DFT results

Crystal; Case; Theory; Remark; Result
vacuum-separated Hf0.5Zr0.5O2 (010) slab containing 2 cation planes and constructed from the non-centrosymmetric orthorhombic structure (space group Pca2_1); polarized along c, alternating planes of hafnium and zirconium, 2 oxygen per 27 Å² of each face exchanged for 2 fluorine apiece; r²SCAN+rVV10; "not checked against measurements; it may have no barrier to the lower form; rough, as the bare film leaves this phase; only metastable"; reaction energy ΔEr of the pristine film with HF, releasing H2O, per O replaced by 2 F (negative if favourable) -2.366 eV
vacuum-separated ZrO2 (011) slab containing 12 cation planes and constructed from the non-centrosymmetric orthorhombic structure (space group Pca2_1); c as the polar axis, uptake of 3 H2O per surface plus transfer of 1 H⁺ from the positive to the negative surface, cell area 38 Å²; LDA on r²SCAN+rVV10 geometries; "not checked against measurements; rough, as the bare film leaves this phase"; change in total energy per cell when the adsorbate-free film takes up H2O (negative if stabilizing) -9.373 eV
a free-standing (001) film of 6 cation layers cut from polar orthorhombic (Pca21) HfO2; polar axis c, with 3 H2O taken up on each face per 26 Å² cell, faces named by its polarization as cut; r²SCAN+rVV10; "this method missed its lab check; the film left that phase as it relaxed, and what it became depends on the search; rough, as the bare film leaves this phase"; integral adsorption energy per H2O, starting from the uncovered film (negative for exothermic uptake) -1.251 eV